Simulation summary

CsCl-type TlBr / r2SCAN+rVV10 / elastic stiffness c33 46.2 GPa / elastic stiffness c44 11.5 GPa / elastic stiffness c66 11.5 GPa [experiment: C44 7.57 GPa (cubic, single crystal, 298 K)]